formula & system & functional & remark & result \\
\hline
HfO2(-111) (monoclinic, clean surface) & ordered monolayer of the sulfonic acid C12H26O3S (R-SO3H → RSO3* + H*, R = dodecyl, H* on a surface anion), molecules packed at 4.58 per nm², 2 to a cell & r2SCAN+rVV10 on rev-vdW-DF2 geometries & not checked against measurements & reaction energy per molecule (from the uncoated surface and the gas, negative if favourable) -3.52 eV \\
pristine W(110) & ordered monolayer of the phosphonic acid C2H7O3P (R-PO(OH)2 → RPO3H* + ½ H2, R = ethyl), molecules packed at 4.04 per nm², 2 to a cell & optB88-vdW on rev-vdW-DF2 geometries & not checked against measurements & reaction energy per molecule (from the uncoated surface and the gas, negative if favourable) -2.95 eV \\
bare (0001) surface of α-Al2O3 & ordered monolayer of the alcohol C4H10O (R-OH → RO* + H*, R = butyl, H* on a surface anion), molecules packed at 5.11 per nm², 1 to a cell & rev-vdW-DF2 & not checked against measurements & reaction energy per molecule (from the uncoated surface and the gas, negative if favourable) -1.93 eV; reaction energy per area (from the uncoated surface and the gas, negative if favourable) -9.9 eV/nm² \\
pristine Ru(0001) & ordered monolayer of the thiol C12H23F3S (R-SH → RS* + ½ H2, R = 12,12,12-trifluorododecyl), molecules packed at 4.54 per nm², 2 to a cell & r2SCAN+rVV10 on rev-vdW-DF2 geometries & not checked against measurements & reaction energy per molecule (from the uncoated surface and the gas, negative if favourable) -3.31 eV; work function of the uncoated surface 5.16 eV \\